Crystal, Space group, Case, Method, Result
TiZrSe2S2, P2/m, -0.75% biaxial strain parallel to (100), rev-vdW-DF2, "density of states within about 0.2 eV of the Fermi level 0.148 states/eV per atom; energy relative to the unstrained cell 1.277 meV/atom; mean in-plane stress, positive in tension -1.065 GPa"
ZnCd4SeTe4, I-4m2, -, PBEsol, hole mass (harmonic mean over directions) 0.142 m_e; shear modulus (Hill average) 15.75 GPa; Young's modulus (Hill average) 42.32 GPa; elastic constant C11 70.65 GPa; elastic constant C12 26.09 GPa